r2SCAN-D4//PBE0-D3(BJ) gives the gas-phase reaction Ti(NMe2) → Ti + NMe2 (remark: not checked against measurements; a ground state's spin is unsure) a bond dissociation enthalpy, ΔH_298 of 329.0 kJ/mol.

PBE0-D3(BJ) predicts that the gas-phase reaction GeMe2(OMe)2 → GeMe2(OMe) + OMe (remark: not checked against measurements) has a bond dissociation enthalpy, ΔH_298 of 370.9 kJ/mol and a ΔS$_{rxn}$ at 298 K and 1 bar of 181 J/(mol K).